First-principles data

We ran r²SCAN on CoFe4Nd(20-21) surface in P-6m2, no. 187 and found that its surface formation energy is 1.95 J m-2. When zinc-blende CdSe(211) surface in F-43m, no. 216 is calculated with r²SCAN, the surface formation energy is 0.52 J m-2. When chalcopyrite GeSb2Zn (gap: G0W0, wavelength: 365, period: 100, width: 30, height: 150) is calculated with r2SCAN with the gap of G0W0@r2SCAN, with independent particles, the refractive index n of the film at 365 nm is 3.67 and the Im(ñ) of the film at 365 nm is 2.24. We ran r²SCAN on Cu5Sn in C2/m, no. 12 and found that its calculated band gap is 0.00 eV. In experiments on Cu5Sn (phase not stated), the band gap is 0 eV (metallic, no gap). We ran PBEsol+DMFT at 600 K with no U on the anions on CaFe3O12Si4 in C2, no. 5 and found that its photon energy at α = 5 × 10⁴ cm⁻¹ for an insulator in DMFT is 5.2 eV, its α_DMFT(λ = 633 nm) is 0.0 per μm, its reflectance at a wavelength of 633 nm from dynamical mean-field theory is 8 %, its calculated paramagnetic bandgap Eg in the dynamical mean-field theory optics calculation is 2.2 eV and its α_sol (200 nm film, DMFT) is 0.4 %. When ordered Mg0.4Cd0.2Zn0.4Se in C2, no. 5 (temperature: 900, bands: hse06, carriers: electrons, doping: 19) is calculated with r2SCAN's bands fitted to HSE06's (with spin-orbit coupling), the Eg of the adopted band structure in HSE06 with spin-orbit interaction is 2.53 eV. When ordered BiSbTe1.5Se1.5 in R3m, no. 160 is calculated with HSE06+D3, the ΔEf is -0.28 eV per atom. We ran the spin-polarised Bethe-Salpeter equation (on G0W0's levels from HSE06) on SrV2O5 in Pmmn and found that its lowest d-d exciton energy (BSE) is 1.03 eV.